Calculated properties

bare monoclinic HfO2(-111), ordered monolayer of the amine C8H19N (R-NH2 → RNH2*, R = octyl), 2.29 molecules per nm², 1 per cell | optB88-vdW on rev-vdW-DF2 geometries (remark: not checked against measurements) | reaction energy per molecule (from the uncoated surface and the gas, negative if favourable) -2.30 eV